Simulation summary

PBEsol predicts that Sn6SiC (space group P3m1) (+0.75% biaxial strain in the (0001) plane) (remark: without LO-TO splitting) has a highest optical phonon frequency at Γ of 522 cm^-1. PBEsol gives Mo3RhAl4 (space group Cmmm) a volume of 14.5 Å3/atom. MACE-MPA-0+D3(BJ) (machine-learned potential) gives Ga3P2As (space group P3m1) (+3% biaxial strain in the (0001) plane) a volume of 22.0 Å3/atom. PBEsol gives InTl3K2Cl6 (space group C2) (remark: doubtful) a direction-averaged hole mass m_h (harmonic mean) of 0.892 m_e. MACE-MPA-0 (machine-learned potential) gives MgHg5Se2Te4 (space group P3m1) an elastic stiffness coefficient c44 of 11.45 GPa, an isotropic Poisson ratio (VRH) of 0.333, a v_L (polycrystal) of 2.846 km/s, a transverse sound velocity v_t of the polycrystalline aggregate of 1.425 km/s and a Θ_D (elastic) of 145.9 K. PBEsol predicts that Nb2YK3O8 (space group P-3m1) has an ε_∞ (isotropic average) of 3.269, a directionally averaged long-wavelength refractive index of 1.808 and a birefringence (n_e − n_o) of 0.033. r2SCAN predicts that Al2Se3 (space group Imm2) has a length of lattice vector a of 3.849 Å, a b-axis length of 11.65 Å, a c-axis length of 5.642 Å, a density ρ of 3.817 g/cc and an average distance from each atom to its closest neighbor of 2.361 Å. As measured, Al2Se3 (wurtzite, P63mc) has a density of 3.9 g/cm³. HSE06 gives CuLaTe2 (space group P-42_1m) a volume of 32.6 Å3/atom. r²SCAN+SOC predicts that Zn2AgLu (space group Fm-3m) has a computed band gap E_g of 0.00 eV. LDA predicts that zincblende CdS (space group F-43m) (+3% biaxial strain in the (111) plane) has a computed lowest direct band-gap energy E_dir of 0.569 eV. Experimentally, unstrained CdS (sphalerite, F-43m) has a band gap of 2.42 eV (298 K). BEEF-vdW gives Pb2ZnO2Br2 (space group C2/m) a lowest ω_opt(Γ) (< 0 if imaginary) of 49.81 cm^-1. SevenNet-l3i5 (machine-learned potential) gives SnLa2SrO6 (space group R-3) a formation energy per atom of -2.77 eV atom⁻¹.